Q: What does r2SCAN molecular dynamics give for the recoil ejection of Si(OH)2 from the surface of HF-modified (0.7 nm⁻²) reconstructed a-SiO2 surface with OH (outward momentum normal to the surface imparted to the entire Si(OH)2 moiety, attached via 2 Si–O bonds with its Si lying 2.52 Å beneath the topmost atom, 1.45 nm² simulation cell, 0 K) (remark: not checked against measurements; a learned potential made the glass)?
A: The estimated kinetic energy of outward center-of-mass motion of escaped SiO(OH)2 for a recoil of 16.64 eV is 0.96 eV and the estimated kinetic energy of outward center-of-mass motion of escaped SiO(OH)2 for a recoil of 19.71 eV is 5.08 eV.